First-principles data

When an O atom (bonded to 2 In and 1 Zn; to 2 In and 2 Zn without the defect; 3.76 Å from the defect) at interstitial H (charge -1; as a hydroxyl; nearest metals Zn at 2.4 Å, Zn at 2.4 Å, Ga at 2.7 Å, In at 3.0 Å and Zn at 3.4 Å) in low-density a-InGaZnO₄ (ρ = 5.24 g/cm³) is calculated with HSE06 on r2SCAN geometries (remark: such values missed their lab check; a learned potential made the glass; metals trap two of the electrons, and in HSE06 such forms are almost never as stable as charge +1; includes a lasting rearrangement of the glass), the ¹⁷O NMR quadrupolar coupling parameter C_Q is 5.58 MHz.
When RuF₅/RuAl(100) (Al-terminated) is calculated with rev-vdW-DF2 (remark: this method missed its lab check), the E_ad (negative = bound) is -8.92 eV and the formation energy (reference species: Ru(s), HF(g), H₂(g)) is -4.53 eV.
We ran optB88-vdW//rev-vdW-DF2 on the reaction Ni(tmeda)Cl2* → Ni(CH3N(CH2)CH2CH2N(CH3)CH3)Cl2* + H* on Ni/Si-terminated NiSi(111) precovered with 2.6 Si per nm² (1.54 nm² cell, tmeda: tetramethylethylenediamine) (remark: the same calculation in rev-vdW-DF2 missed its lab check on clean surfaces' barriers) and found that its transition-state energy relative to the gas-phase reactant is 0.00 eV.
When interstitial C in diamond cubic Si (Fd-3m) (charge -1, spin 1/2, about Cs symmetry, nucleus: Si with 1 C at 1.81 Å and 3 Si at 2.32 to 2.44 Å, 2.71 Å from the atom with the most spin) is calculated with r2SCAN on HSE06 geometries, the spin density integrated over the atom's Voronoi cell is 0.015 electrons.
When As on Ga's site near the interface of Al2O3 on As-terminated In0.5Ga0.5As(001) (8.4 Å into the In0.5Ga0.5As from interface 2, the lower As-terminated (001) face of In0.5Ga0.5As against Al2O3, at a site bonded to 4 As, Fermi level at the VBM of In0.5Ga0.5As, against grey As and α-Ga) is calculated with DFT-HSE06 (remark: one site in one model; a hybrid's energy for a metal is a doubtful reference; not checked against measurements), the formation energy of the defect with charge q = +2 is 1.61 eV, the formation energy of the defect with charge q = +1 is 1.80 eV and the formation energy of the defect with charge q = 0 is 2.25 eV.
We ran ωB97M-V//ωB97X-D3(BJ) on gaseous Ru(C6H6)(chd) (name: (benzene)(1,3-cyclohexadiene)ruthenium) (remark: more diffuse functions might bind the anion more; the ion is at best metastable) and found that its C 2p character of the excess-electron orbital in the relaxed anion is 74 %, its Ru 4d character of the excess-electron orbital in the relaxed anion is 13 %, its proportion of the added electron's orbital lying outside the occupied shells of the free atoms at the optimized anion geometry is 6 % and its excess-electron orbital RMS radius (optimised anion) is 2.4 angstrom.
We ran LAK on r2SCAN geometries on an O atom (bonded to 2 In and 1 Ga at 1.83 to 2.20 Å) in amorphous In-Ga-Zn oxide (In:Ga:Zn = 2:2:1) (defect-free, quenched sample 6) (remark: such values missed their lab check; a learned potential made the glass) and found that its ¹⁷O NMR quadrupolar coupling parameter C_Q is 3.51 MHz.
When N on O's site in amorphous In-Ga-Zn oxide (In:Ga:Zn = 5:1:6) is calculated with DFT-r2SCAN (remark: a learned potential made the glass; not checked against measurements, and a related check on crystals missed), the standard deviation over sites of the reaction energy for filling the O vacancy from ½N₂ (charge 0 when empty, -1 when filled, Fermi level at the CBM) is 0.30 eV and the standard deviation over sites of the reaction energy for filling the O vacancy from ½N₂ (charge +2 when empty, -1 when filled, Fermi level at the CBM) is 0.48 eV.
When gaseous CH3CH2SCH2 is calculated with ωB97M-V//ωB97X-D3(BJ) (remark: not checked against measurements), the adiabatic ionization energy is 6.81 eV.
When Ni_2/ML-MoSe₂ (ML = monolayer) (most favorable adsorption geometry found, cluster unreacted with the surface) is calculated with DFT-PBEsol (remark: the same calculation in r2SCAN+rVV10 missed its lab check; rests on an intact structure that is metastable against reacting with the surface), the island binding energy per atom with respect to well-separated adatoms (> 0 if bound) is -0.03 eV, the E_detach (one atom to an isolated adatom) is -0.07 eV, the energy per atom relative to the bulk metal is 1.90 eV and the per-atom atomisation energy of the adsorbed cluster into gas-phase atoms, leaving the clean slab is 3.56 eV.
When gaseous Pt(C2H4)(CO) (name: carbonyl(ethylene)platinum) is calculated with ωB97M-V//ωB97X-D3(BJ) (remark: not checked against measurements), the adiabatic electron affinity (AEA) is 0.68 eV.
We ran optB88-vdW//rev-vdW-DF2 on the elementary step cyclo[CCCH₂CHCHCHCH₂CH]* + O* -> cyclo[CCCH₂CHCHCCH₂CH]* + OH* on the Rh(211) surface (remark: not checked against measurements) and found that its ΔE_r (each adsorbed species calculated separately) is 0.35 eV.